DFT results

- tetragonal Ga4AlP4As (100) surface (No. 119), film 7.8 angstroms in thickness: DFT-PBEsol ionization potential 5.29 eV